Computed values

formula	symmetry	system	theory	remark	minimum optical phonon frequency ω_min at the Γ point (imaginary modes negative) [cm⁻¹]
sodium oxide	Pn-3m	-	GGA-PBEsol	-	-30.51
Fe₃Pt₃PdNi₅	Pm	-	PET-OMat-S (machine-learned potential)	-	78.40
4H-germanium	P6₃/mmc	-	DFT-LDA	-	49.92
InGaP2	P3m1	+1.6% biaxial strain in the (0001) plane, other dimensions held	GGA-PBEsol	doubtful: the pseudopotential, basis or grid may have caused an error	61.06